Formula  Space group  Functional  Remark  Calculated band gap [eV]  experiment
NdCsO₂  P6₃/mmc, No. 194  HSE06  4f levels left out  4.2  -
OF₂  Imm2, No. 44  HSE06  -  5.0  -
HfNH  R-3m  HSE06  -  2.2  -
RhSiSe  Pbca, No. 61  HSE06  -  1.2  -
Be₃SiSb₂Te₂  P4̄m2, No. 115  HSE06  -  1.5  -
Bi₂In  P3̄m1, No. 164  r2SCAN+rVV10  -  0.0  -
WSi₁₂P₆  R3̄, No. 148  HSE06  -  0.0  -
TaNaTeO₆  Imma, No. 74  r2SCAN  -  3.0  -
Al₂TlAs₃  Cmc2₁, No. 36  HSE06  -  1.5  -
Ni₆WTi  P6̄m2, No. 187  r2SCAN  -  0.0  -
Ga₂MgGeSb₄  I4̄, No. 82  HSE06  without spin-orbit coupling  0.2  -
RhSmSe₃  Pnma, No. 62  r2SCAN  4f levels left out  0.4  -
rhombohedral MoS₂  -  G0W0 with spin-orbit coupling  -  1.4  -
SiC  P3m1, No. 156  HSE06  -  1.1  SiC (4H, P63mc): band gap 3.23 eV (approximate)
ScLa₃O₆  R3̄, No. 148  HSE06  -  5.6  -
CsZnInAs2  Cccm  HSE06+D3  -  0.6  -